Simulation summary

Fe on the Rh site in tetragonal RhPdZnAl (space group P4mm) (1/8 substitution) was studied in r2SCAN, where its unit cell dimension a equals 3.007 Å, its c equals 5.969 Å, its average distance from the dopant site to its 14 nearest neighbors equals 2.724 Å and its relative variation of the volume per atom equals -0.767 %. The (111) surface of K2IrBr6 (space group Fm-3m) (11.7 Å film) was studied in HSE06, where its calculated Eg equals 0.0 eV. Within PBEsol, a (100) film of BaPdGe3 (about 9 Å thick, with Pt for the outermost Pd) is found to have an avg. NN distance rNN of 2.666 Å, a vertical distance between the top and bottom atoms of 6.947 Å and a distance from a substituent to the closest unsubstituted atom of the slab of 2.437 Å. Within HISS, Ge on the B site in rhombohedral SrB2PtO6 (space group R-3) (7.14% Ge-doped) (remark: doubtful: the run may have ended in a false, metastable or unconverged electronic or spin state) is found to have a calculated widest DOS gap near the Fermi level EF of 4.004 eV and a calculated HOMO-LUMO gap of 0.000 eV. Rb3TlTa2S2Br10 (space group Pmm2) was studied in r2SCAN, where its average volume per atom equals 32 A^3/atom. The (100) surface of RuCoNi (space group C2/m) (20.9 Å film) was studied in r2SCAN+rVV10, where its E_vac − EF equals 4.6 eV. Within r2SCAN+rVV10, Ni6Au2Sn4BiSb (space group P1) is found to have a density of states within about 0.4 eV of the Fermi energy of 0.477 states/eV per atom. Within r2SCAN, neutral interstitial La in tetragonal La2ZrPd9 (space group P4/mmm) (24-atom host supercell) is found to have a density of states within about 0.4 eV of the Fermi energy of 0.292 states/eV per atom. Within BLYP, Zn substituting for Al (site 1 of 2) in GaAl3As4 (space group I-42m) (1 in 15) (remark: doubtful: it includes the strain energy of another functional's geometry) is found to have a substitution energy of 1.6 eV. monoclinic Ba4Cu3 (space group C2/m) was studied in HSE06, where its calculated Eg equals 0.0 eV. Within r2SCAN, Mn on the Y site (17-fold site) in tetragonal YSi3 (space group I4/mmm) (1/8 substitution) is found to have a density of states within about 0.4 eV of the Fermi energy of 0.346 states/eV per atom, a spin polarisation near the Fermi level of -2.48 %, a total magnetization of the cell of 4.035 Bohr magnetons and a maximum spin magnetic moment on a single atom of 4.071 Bohr magnetons. Within r2SCAN, monoclinic Cd2Sn2PAs3 (space group C2) is found to have a calculated HOMO-LUMO gap of 0.133 eV. tetragonal Zr2RuPd (space group P4/mmm) was studied in r2SCAN, where its density of states within about 0.4 eV of the Fermi energy equals 0.802 states/eV per atom. The (100) surface of BaRuIrAs2 (space group I-4m2) (6.1 Å film) was studied in HISS, where its E_vac − EF equals 4.1 eV. Ga2Se5 (space group I4/m) was studied in HSE06, where its average volume per atom equals 26 A^3/atom. Within OFR2, Mg on the Ru site (site 2 of 2) in nine-layer rhombohedral BaRuO3 (1/6 substitution) (remark: doubtful: the average over energy may be far from the value at the Fermi level itself, and can even change the other way) is found to have a density of states within about 0.4 eV of the Fermi energy of 0.600 states/eV per atom. Within PBEsol, Se on the O site in rhombohedral BaBiO3 (space group R-3) (1/18 substitution) (remark: doubtful: the average over energy may be far from the value at the Fermi level itself, and can even change the other way) is found to have a density of states within about 0.4 eV of the Fermi energy of 0.092 states/eV per atom. Within PBEsol, monoclinic Ti6CN3 (space group P2_1/m) (remark: without LO-TO splitting) is found to have an ω_max(Γ) of 637 cm^-1. The (100) facet of tetragonal Sc2In3 (space group P4/m) (thickness t = 10.6 Å) was studied in PET-OMAD-S (machine-learned potential), where its E_surf equals 1.1 J m-2. Mn4Ru8SbAs3 (space group Pm-3m) was studied in MACE-MPA-0 (machine-learned potential), where its vt (polycrystal) equals 2.683 km/s and its Debye temperature from elastic wave velocities equals 371.4 K. K on the Ba site in triclinic BaCuP2O7 (space group P-1) (1/4 substitution) was studied in HSE06 (remark: doubtful), where its calculated widest DOS gap near the Fermi level EF equals 2.608 eV. rhombohedral Ca4MgIn3 (space group R-3m) was studied in r2SCAN+SOC (remark: doubtful: it includes the strain energy of another functional's geometry), where its formation enthalpy equals -0.5 eV atom⁻¹. cubic Ba3RaTe4 (space group Pm-3m) was studied in PBEsol, where its bulk modulus B equals 32 GPa. Within OFR2, the (001) facet of monoclinic Au6In3Sb2 (space group P2_1/c) (thickness t = 4.9 Å) (remark: doubtful: the cells may differ in a second way, such as a distortion that only some of them made, so their differences needn't come from the stated change) is found to have an E_vac − EF of 4.4 eV.